DFT results

Within harmonic transition-state theory on r2SCAN+rVV10//rev-vdW-DF2, the bond scission of adsorbed Al(C2H5)I that gives AlI* and C2H5* on the Al-terminated (110) surface of Al3Ti (remark: the same calculation in rev-vdW-DF2 missed its lab check on barriers) is found to have a log10(k_1/s⁻¹), forward step, T = 200 °C of 7.7, a log10(k_1/s⁻¹), forward step, T = 300 °C of 8.5, a log10(k_1/s⁻¹), forward step, T = 400 °C of 9.0 and a log10 of the reverse rate constant in s⁻¹ at 300 °C, per site at unit coverages of 12.8.
The reaction NH2* + aniline → NHPh* + NH3 on AlN(0001) surface terminated by NH2 on three quarters of the top Al and by NH3 on the remaining quarter (surface cell area 1.00 nm², p = 10 Pa) was studied in transition-state theory on HSE06-D3(BJ)//r2SCAN+rVV10 (remark: r2SCAN+rVV10 missed its lab check on sticking probabilities; a higher saddle may lie on the way; other bonds change too; the polar slab has an unscreened field; the saddle may be that of another motion), where its log10(net TOF / s⁻¹) at 150 °C, without competing reactions equals -16.6, its log10(net TOF / s⁻¹) at 250 °C, without competing reactions equals -13.6, its log10(net TOF / s⁻¹) at 350 °C, without competing reactions equals -11.5 and its log10(net TOF / s⁻¹) at 450 °C, without competing reactions equals -9.9.
A Cl atom (in Cl3Hf; bonded to Hf, and to Zn of the surface; one of 2 alike) of the adsorbed product of the step HfCl4 → HfCl3* + Cl* on bare (10-10) facet of hexagonal wurtzite ZnO (surface coverage 0.75 nm⁻²) was studied in r2SCAN on r2SCAN+rVV10 geometries (remark: the product may have lower forms), where its ground-state QTAIM charge of Cl equals -0.64 e, its Q_Bader of Cl (final state, incl. core-hole charge) equals 0.06 e and its extra electrons in the adsorbate's Bader volumes with the core hole relative to the ground state (overestimate of charge transfer) equals 0.27.
The reaction N-H* + MoCl5 → N-MoCl4* + HCl at a full inhibitor layer of butylamine (bound by BuNH2 → C4H11N*; 1.7 per nm²) on amorphous Si3N4 with 4.3 NH2 and 4.3 NH per nm² (1.16 nm² cell) was studied in HSE06-D3(BJ)//r2SCAN+rVV10 (remark: not checked against measurements; an unconfirmed saddle; its edge-sharing tetrahedra may be unusually reactive; one patch of a glass that a learned potential made; the slab has a lower form), where its E_TS relative to the separated reactants equals -1.84 eV and its change in transition-state energy on inhibition, inhibited minus uninhibited, most favourable site on each surface equals -0.57 eV.